- Hf4RuRh3 in I4/mmm, #139: r²SCAN Hf 5d orbital occupancy per atom 2.8, E_F-referenced center of mass of the occupied Hf 5d partial DOS -3.32 eV, Ru 4d orbital occupancy per atom 7.4, E_F-referenced center of mass of the occupied Ru 4d partial DOS -3.03 eV, Rh 4d orbital occupancy per atom 8.3, E_F-referenced center of mass of the occupied Rh 4d partial DOS -3.49 eV
- Mn3Pd12Au in P4/mmm, #123: r²SCAN Mn 3d orbital occupancy per atom 5.4, E_F-referenced center of mass of the occupied Mn 3d partial DOS -2.88 eV, Pd 4d orbital occupancy per atom 9.4, E_F-referenced center of mass of the occupied Pd 4d partial DOS -2.59 eV, Au 5d orbital occupancy per atom 9.7, E_F-referenced center of mass of the occupied Au 5d partial DOS -4.12 eV
- SrCuSn4 in P21/m, #11: r²SCAN Cu 3d orbital occupancy per atom 9.7, E_F-referenced center of mass of the occupied Cu 3d partial DOS -3.51 eV, Sn 5s orbital occupancy per atom 1.6, E_F-referenced center of mass of the occupied Sn 5s partial DOS -6.91 eV, Sn 5p orbital occupancy per atom 2.8, E_F-referenced center of mass of the occupied Sn 5p partial DOS -2.72 eV
- MgCd2ZnSe4 in I-4, #82: r²SCAN+rVV10 Cd 4d orbital occupancy per atom 10, centre of gravity of the occupied Cd 4d states with respect to the top of the valence band -7.71 eV, Zn 3d orbital occupancy per atom 10, centre of gravity of the occupied Zn 3d states with respect to the top of the valence band -6.08 eV, Se 4p orbital occupancy per atom 5.2, centre of gravity of the occupied Se 4p states with respect to the top of the valence band -1.93 eV
- Tl3MgNi2F9 in P-3m1, #164: r²SCAN+U Tl 6s orbital occupancy per atom 1.9, centre of gravity of the occupied Tl 6s states with respect to the top of the valence band -1.91 eV, Tl 6p orbital occupancy per atom 0.5, centre of gravity of the occupied Tl 6p states with respect to the top of the valence band -3.75 eV, Ni 3d orbital occupancy per atom 8.1, centre of gravity of the occupied Ni 3d states with respect to the top of the valence band -2.73 eV
- C10H11N3O3 in Cc, #9: r²SCAN+rVV10 C 2p orbital occupancy per atom 2.7, centre of gravity of the occupied C 2p states with respect to the top of the valence band -5.14 eV, H 1s orbital occupancy per atom 0.6, centre of gravity of the occupied H 1s states with respect to the top of the valence band -6.18 eV, O 2p orbital occupancy per atom 4.6, centre of gravity of the occupied O 2p states with respect to the top of the valence band -4.52 eV
- DyCr6Ge6 in Amm2, #38: r²SCAN Ge 4p orbital occupancy per atom 2.9, E_F-referenced center of mass of the occupied Ge 4p partial DOS -3.51 eV
- CuAl6(PO4)4(OH)8·4H2O in P-1, #2: r²SCAN+U Cu 3d orbital occupancy per atom 9.2, centre of gravity of the occupied Cu 3d states with respect to the top of the valence band -3.20 eV, Al 3p orbital occupancy per atom 0.7, centre of gravity of the occupied Al 3p states with respect to the top of the valence band -4.88 eV, H 1s orbital occupancy per atom 0.4, centre of gravity of the occupied H 1s states with respect to the top of the valence band -6.66 eV